Simulation summary

crystal, space group, system, theory, remark, result
CdBeTe2, I-42d, In replacing Cd, r2SCAN+rVV10 with HSE06 band edges, -, zero phonon line (hole capture at charge 0) 1.77 eV; relaxation energy (hole capture at charge 0) 0.35 eV; mean phonon energy (hole capture at charge 0) 23 meV; lower bound on the Huang Rhys factor (hole capture at charge 0) 15.0; classical barrier to nonradiative capture (hole capture at charge 0) 1.46 eV; emission peak if radiative (hole capture at charge 0) 1.42 eV
YOF, P21/c, interstitial Y, HSE06, -, transition level above valence band (+3/+2) 4.04 eV; transition level below conduction band (+3/+2) 2.62 eV; transition level above valence band (+2/+1) 4.60 eV; transition level below conduction band (+2/+1) 2.06 eV; transition level above valence band (+1/0) 5.64 eV; transition level below conduction band (+1/0) 1.02 eV
La2GaN3, C2/c, "H interstitial, Δμ at the growth limit of lowest defect ΔHf", r2SCAN with HSE06 band edges, further charges may be stable, formation energy with Fermi level at valence band top (charge +1) -0.72 eV; formation energy with Fermi level at valence band top (charge -1) 2.87 eV
Cs4Mg3H10, Cmce, Cu interstitial, r2SCAN with HSE06 band edges, further charges may be stable, zero phonon line (electron capture at charge +2) 3.12 eV; relaxation energy (electron capture at charge +2) 1.36 eV; emission peak if radiative (electron capture at charge +2) 1.75 eV; emission width at 300 K (electron capture at charge +2) 0.84 eV
(100) YNiGa surface, Pnma, "outermost layer Y, subsurface Y", r2SCAN, -, work function 3.06 eV
BaZnSiO4 (barium zinc orthosilicate), P63, "(11-20) facet, outermost layer a half layer of Ba, subsurface O, from the bulk band edges", r2SCAN, -, electron affinity 0.86 eV
Ir2S3 (iridium(III) sulfide), Pbcn, "(001) facet, outermost layer a half layer of S, subsurface S and Ir, from the bulk band edges", HSE06, -, ionization energy 6.44 eV
CdI2-type nickel dioxide, -, Cl replacing O, r2SCAN+rVV10 with HSE06 band edges, -, emission width at 300 K (hole capture at charge 0) 0.33 eV
Y2ScInS6, R3, Mn replacing Sc, r2SCAN with HSE06 band edges, -, zero phonon line (electron capture at charge 0) 1.60 eV; relaxation energy (electron capture at charge 0) 0.53 eV; mean phonon energy (electron capture at charge 0) 30 meV; lower bound on the Huang Rhys factor (electron capture at charge 0) 18.0; classical barrier to nonradiative capture (electron capture at charge 0) 0.54 eV; emission peak if radiative (electron capture at charge 0) 1.07 eV
(11-20) Sc3MoO6 surface, R-3, "outermost layer O, subsurface Sc, from the bulk band edges", HSE06, -, ionization energy 4.57 eV
ZnSnF6 (zinc hexafluorostannate), R-3, -, r2SCAN, -, formation energy -2.69 eV/atom
Ca2HfO4, Pbam, V on Hf's site, HSE06, -, transition level above valence band (+1/0) 1.66 eV; transition level below conduction band (+1/0) 3.80 eV; transition level above valence band (0/-1) 3.10 eV; transition level below conduction band (0/-1) 2.36 eV; transition level above valence band (-1/-2) 4.68 eV; transition level below conduction band (-1/-2) 0.78 eV
(130) Zr3WN6 surface, Cmc21, "outermost layer N, subsurface Zr and N, from the bulk band edges", r2SCAN, -, electron affinity 3.17 eV
(101) Hf2Co2Ir2GaAl surface, P-4m2, "outermost layer 2 Hf, subsurface 2 Ir", r2SCAN, -, work function 2.97 eV
InVO4 (indium vanadate), Cmcm, O interstitial, r2SCAN with HSE06 band edges, -, unpaired electrons (charge +1) 1; unpaired electrons (charge 0) 0.00; unpaired electrons (charge -1) 1; unpaired electrons (charge -2) 0.00
Ta2VO6, P42/mnm, "Ta and V on each other's sites, charge: 0", r2SCAN+U, -, energy to exchange two nearby atoms 0.79 eV
orthorhombic-I zirconia, Pbca, "S replacing O, Wyck. 8c, x/a = 0.13, y/b = 0.71, z/c = 0.37", r2SCAN with HSE06 band edges, further charges may be stable, zero phonon line (electron capture at charge +2) 3.20 eV; relaxation energy (electron capture at charge +2) 2.07 eV; mean phonon energy (electron capture at charge +2) 50 meV; lower bound on the Huang Rhys factor (electron capture at charge +2) 41.4; classical barrier to nonradiative capture (electron capture at charge +2) 0.15 eV; emission peak if radiative (electron capture at charge +2) 1.13 eV
HfTiP, P-62m, "(11-20) surface, ending in Hf over 3 P", r2SCAN, -, work function 3.77 eV
tungstenite (tungsten disulfide), P63/mmc, "N replacing S, Δμ at the growth limit of lowest defect ΔHf", r2SCAN+rVV10 with HSE06 band edges, -, formation energy with Fermi level in mid gap 0.90 eV
Cs2ZnBr4 (cesium tetrabromozincate), Pnma, "(100) facet, outermost layer Br, subsurface Cs", r2SCAN+rVV10, -, outer atoms move out from slab middle (Br) -0.10 Å
C9H21P, P-1, "H vacancy, Wyckoff site 2i, x = 0.21, y = 0.45, z = 0.49", r2SCAN+rVV10 with HSE06 band edges, -, zero phonon line (hole capture at charge -1) 3.89 eV; relaxation energy (hole capture at charge -1) 0.56 eV; mean phonon energy (hole capture at charge -1) 89 meV; classical barrier to nonradiative capture (hole capture at charge -1) 4.95 eV; emission peak if radiative (hole capture at charge -1) 3.33 eV; emission width at 300 K (hole capture at charge -1) 0.54 eV
Zr5Si0.75Ga2.25, P63/mcm, random alloy, r2SCAN, -, volume 20.1 Å³/atom
beta-Ga2O3, C2/m, Ti on Ga's site next to a vacancy of O, r2SCAN, -, metastable transition level above valence band (+3/+2) 2.35 eV; metastable transition level above valence band (+2/+1) 0.94 eV
AgCdAlTe3, Cm, "N on Te's site, site 2a at 0.16 0 0.88, in the growth that favours it most", r2SCAN+rVV10 with HSE06 band edges, further charges may be stable, formation energy with Fermi level in mid gap 2.91 eV